First-principles data

Within PBEsol ΔSCF on r2SCAN+rVV10 geometries, a surface In atom (bonded to 5 O, and to N of the adsorbate; 1.3 Å below the adsorbate-free surface's top heavy atom; one of 2 alike) beside the adsorbed product of the step OH* + NH3 → NH2* + H2O on bixbyite (Ia-3) In2O3 with a hydroxylated (111) face carrying bridging OH at an areal density of 3.4 nm⁻² (adsorption density 0.56 nm⁻²) (remark: its calibration, in a metal, may not carry over; the product may have lower forms) is found to have a core-level In 3d5/2 binding energy (from the vacuum level of the adsorbate-free surface, calibrated to one measured line) of 448.32 eV.
Within PBEsol ΔSCF on r2SCAN+rVV10 geometries, an In atom (in C2H6In; bonded to 2 C, and to 2 N of the surface) of the adsorbed product of the step N-H* + InMe3 → N-InMe2* + CH4 on Si(100)(2×1) with 0.5 ML NH2 and 0.5 ML H paired on each dimer, with NH2 confined to one side of the row (adsorption density 0.85 nm⁻²) (remark: its lab check passed, but had no case like this; its calibration, in a metal, may not carry over; the product may have lower forms) is found to have a core-level In 3d5/2 binding energy (from the vacuum level of the adsorbate-free surface, calibrated to one measured line) of 448.38 eV.
Within PBEsol ΔSCF on r2SCAN+rVV10 geometries, a surface In atom (bonded to 3 P, and to S of the adsorbate; 0.5 Å below the adsorbate-free surface's top heavy atom) beside intact adsorbed H2S on clean (110)-oriented InP surface (adsorption density 0.68 nm⁻²) (remark: its lab check passed, but had no case like this; its calibration, in a metal, may not carry over) is found to have a core-level In 3d5/2 binding energy (from the vacuum level of the adsorbate-free surface, calibrated to one measured line) of 449.20 eV.
Within r2SCAN ΔSCF on r2SCAN+rVV10 geometries, a surface In atom (bonded to 3 As, and to Cl of the adsorbate; 0.5 Å below the adsorbate-free surface's top heavy atom) beside intact adsorbed HfCl4 on clean (110)-oriented In0.5Ga0.5As surface (adsorption density 0.69 nm⁻²) (remark: its lab check passed, but had no case like this; the alloy is an ordered stand-in; its calibration, in a metal, may not carry over) is found to have a core-level In 3d5/2 binding energy (from the vacuum level of the adsorbate-free surface, calibrated to one measured line) of 449.28 eV.
An In atom (in CH3In; bonded to C, and to 4 Cu of the surface) of reacted InMe3 (split into CH3In (on Cu) and 2 × CH3 (on Cu)) on bare Cu(100) surface (adsorption density 0.99 nm⁻²) was studied in RPBE ΔSCF on r2SCAN+rVV10 geometries (remark: its lab check passed, but had no case like this; its calibration, in a metal, may not carry over; other products may be lower), where its core-level In 3d5/2 binding energy (from the Fermi level, calibrated to one measured line) equals 444.16 eV.